## Ga2Al2BAs5 in #160
DFT-r2SCAN results
conduction-band effective mass: 0.09 mₑ

## Li8SnPbO8 in #38, constrained to the Li8SnGeO8 lattice
LDA+U results
conduction-band effective mass: 0.55 mₑ

## In3Al2P3As2 in #160
DFT-PBEsol results
conduction-band effective mass: 0.07 mₑ

## Pb4H6Cl10Si4 in #2, at p = 4.5 GPa
rVV10 results
conduction-band effective mass: 0.40 mₑ

## Na2H4InO4Cl in #129
DFT-PBEsol results
conduction-band effective mass: 0.46 mₑ

## Pb4GeSe4Te in #160
DFT-PBEsol results
remark: doubtful: the gap is so narrow that the bands may be inverted
conduction-band effective mass: 0.12 mₑ

## LaY3Hf4O14 in #166, -1% (0001) biaxial strain
vdW-DF2 results
conduction-band effective mass: 0.69 mₑ

## Sr3MgFe2O9 in #164, -1.5% (0001) biaxial strain
DFT-PBEsol results
remark: doubtful
conduction-band effective mass: 2.28 mₑ